compound & symmetry & method & result \\
\hline
TlAgMn₂Br₈ & P-3 & r²SCAN+U+rVV10 & orbital-resolved DOS at E_F for Tl 6s (eV⁻¹ per Tl atom) 0.002; orbital-resolved DOS at E_F for Tl 6p (eV⁻¹ per Tl atom) 0.004; orbital-resolved DOS at E_F for Ag 4d (eV⁻¹ per Ag atom) 0.15; orbital-resolved DOS at E_F for Mn 3d (eV⁻¹ per Mn atom) 0.076; orbital-resolved DOS at E_F for Br 4p (eV⁻¹ per Br atom) 0.21 \\
Sc₂Ni₃Zn & P6₃/mmc & r2SCAN & orbital-resolved DOS at E_F for Sc 3d (eV⁻¹ per Sc atom) 0.62; orbital-resolved DOS at E_F for Ni 3d (eV⁻¹ per Ni atom) 0.43; orbital-resolved DOS at E_F for Zn 3d (eV⁻¹ per Zn atom) 0.015 \\